Computed values

We ran r²SCAN ΔSCF on r²SCAN+rVV10 geometries on a surface O atom (bonded to H and 2 Al, and to Hf of the adsorbate; donating an H bond to O; level with the adsorbate-free surface's top heavy atom; one of 2 alike) beside the adsorbed product of the step O-H* + Hf(MeCp)2Me(OMe) → O-Hf(MeCp)2(OMe)* + CH4 on hydroxyl-covered (0001) face of alpha-Al2O3 bearing 15.3 bridged OH groups per square nanometre (coverage = 0.73/nm2) (remark: its lab check passed, but had no case like this; the product may have lower forms) and found that its O 1s BE (vs. E_vac of the adsorbate-free surface, one-point calibration to experiment) is 535.78 eV, its O 1s relative binding energy (substrate line set to zero) is 1.54 eV, its O 1s CLS in the initial-state approximation, relative to the substrate peak is 1.15 eV and its final-state contribution to the O 1s core-level shift relative to the substrate peak is 0.39 eV.

When an O atom (bonded to 3 Al at 1.85 to 1.86 Å; 4.0 Å into the amorphous Al2O3 from the electrode's outer plane) in a stack of a-Al2O3 between tungsten (110) contacts is calculated with LAK ΔSCF on r²SCAN geometries (remark: atoms' shifts narrowly missed their lab check; one small model of the interface; the stack has a lower, rebuilt form; the oxide's binding energies are probably too high), the Fermi-level-referenced O 1s binding energy (calibrated with one measured line) is 531.87 eV.